DFT results

compound, space group, system, theory, remark, substitutional energy [eV]
Ti2NiB2, P4/mbm, "Al substituting for Ni, 1 in 8", HSE06, -, 0.12
Li5CuO4, C2/m, "Ag substituting for Cu, 1 in 7", HSE06, -, 1.36
Sn2AsTe, R-3m, "Se substituting for Te, 1 in 7", r2SCAN, -, -0.22
Cr3Si-type PtNb3, -, "point defect Y_Pt, 1 in 8", r2SCAN+D3(BJ)-ATM, -, 3.87
β-magnesium molybdate, -, "point defect Zn_Mg (site 2 of 2), 1 in 4", optB88-vdW, doubtful: it includes the strain energy of another functional's geometry, 3.27
TiZr2Se3Te3, No. 156, "point defect As_Se (site 3 of 3), 1 in 12", r2SCAN+D3(BJ), -, 1.87
Cu2GeS3, Imm2, "Sb substituting for S (next to 3 Cu and 1 Ge), 1 in 15", SevenNet-0 (machine-learned potential), -, 1.42
HfCu2S2Se, No. 2, "point defect As_Se, 1 in 4", r2SCAN, -, 1.27
YRh2Pt, C2/m, "Ag substituting for Pt (site 1 of 2), 1 in 9", HSE06, -, 1.91
Al4Fe3Mn, No. 123, "point defect Co_Fe (site 2 of 2), 1 in 12", PBEsol, -, -0.58
Al6Ag4Ca, No. 187, "point defect Cu_Ag (9-fold site), 1 in 12", r2SCAN, -, -0.71
InSr2, No. 157, "point defect Ag_In (6-fold site), 1 in 9", r2SCAN, -, 0.71
La10Ge3As3, P-62m, "Si substituting for Ge, 1 in 6", HSE06, doubtful: it includes the strain energy of another functional's geometry, 0.42
YCo2Ga2, Cmme, "Zr substituting for Y, 1 in 6", r2SCAN, -, 0.62
Au2Cu13, P-1, "Hg substituting for Au, 1 in 4", PBEsol, -, 0.53
Nb3TaZr2N6, No. 6, "point defect P_N (next to 3 Nb and 3 Zr), 1 in 12", r2SCAN, -, 3.49
1T-titanium disulfide, -, "point defect Bi_S, 1 in 18", vdW-DF2, doubtful: it includes the strain energy of another functional's geometry, 2.65
SnSi10C, No. 6, "point defect Al_Si (site 10 of 10), 1 in 40", r2SCAN, -, 0.85
Zn5CdS2Se4, No. 1, "point defect N_Se (site 2 of 4), 1 in 8", HSE06, doubtful: it includes the strain energy of another functional's geometry, 4.06
CsCaHF2, P4/mmm, "Bi substituting for Ca, 1 in 6", optB88-vdW, doubtful: it includes the strain energy of another functional's geometry, 6.69
GaZr4C2P, No. 187, "point defect Sn_Ga, 1 in 4", PBEsol, -, -0.66
Si, Ia-3, "Zn substituting for Si, 1 in 64", LDA, doubtful: it includes the strain energy of another functional's geometry, 0.74
zircon-type LuVO4, I41/amd, "Ru substituting for V, 1 in 6", PBEsol, -, 7.34
Sn2CaO4, No. 74, "point defect Sb_Sn (6-fold site), 1 in 8", r2SCAN, doubtful, 2.11